| Formula | Theory | Remark | log10 of the reaction efficiency k/k_coll at 100 °C in the high-pressure limit | log10 of the reaction efficiency k/k_coll at 200 °C in the high-pressure limit | log10 of the reaction efficiency k/k_coll at 300 °C in the high-pressure limit | log10 of the reaction efficiency k/k_coll at 400 °C in the high-pressure limit |
|---|---|---|---|---|---|---|
| Ta(CH3)3Cl2 + CF3 → Ta(CH2)(CH3)2Cl2 + CHF3 (abstraction, gas phase) | transition-state theory with Eckart tunneling on ωB97M-V//ωB97X-D3(BJ) | not checked against measurements | -7.6 | -7.1 | -6.7 | -6.4 |
| homogeneous gas-phase protolytic reaction between W(CH3)6 and HI producing W(CH3)5I and CH4 | transition-state theory with Eckart tunneling on ωB97M-V//ωB97X-D3(BJ) | this method missed its lab check on rates | -10.6 | -9.4 | -8.6 | -8.1 |
| homogeneous gas-phase protolytic reaction between TaBr5 and CH3SH producing Ta(CH3S)Br4 and HBr | transition-state theory with Eckart tunneling on ωB97M-V//ωB97X-D3(BJ) | this method missed its lab check on rates | -8.5 | -7.8 | -7.4 | -7.0 |
| the gas-phase protolysis PtF6 + CH3SH → Pt(CH3S)F5 + HF | transition-state theory with Eckart tunneling on ωB97M-V//ωB97X-D3(BJ) | this method missed its lab check on rates; in ωB97M-V at 300 °C it's limited by collisions, so only an upper bound; one step's saddle wasn't found in DFT; overstated, as the saddle lies below the reactants; strong spin-orbit coupling is left out | 0.0 | 0.0 | 0.0 | 0.0 |